We ran r²SCAN+rVV10 on the reaction Ge-Se + H2S → Ge-SH + H-Se of one molecule with one Ge-Se bond in a-GeSe₂ (before reaction, molecule next to a 2.39 Å scissile bond chosen as representative, where the attacked germanium has 4 Se ligands and the leaving selenium binds 2 Ge at 80° to the bond) (remark: a learned potential made the glass) and found that its leaving-group distance d(Ge–Se_lg) at the attacked Ge is 2.40 Å, its distance of the molecule's sulfur atom from the attacked germanium atom is 3.56 Å, its S–H distance (S from the molecule, H the transferred atom) is 1.34 Å and its d(Se_leaving–H_transferred) is 4.16 Å.

We ran r²SCAN+rVV10 on the reaction Ge-Se + H2O → Ge-OH + H-Se of one molecule with one Ge-Se bond in a-GeSe (at one 2.43 Å bond picked for a low transition state, with the attacked Ge bonded to 2 Se and 2 Ge, and the leaving Se to 2 Ge at an angle of 94° to the bond, with the molecule beside it, before it reacts) (remark: a learned potential made the glass) and found that its leaving-group distance d(Ge–Se_lg) at the attacked Ge is 2.44 Å, its distance of the molecule's oxygen atom from the attacked germanium atom is 3.48 Å, its O–H distance (O from the molecule, H the transferred atom) is 0.98 Å and its d(Se_leaving–H_transferred) is 3.48 Å.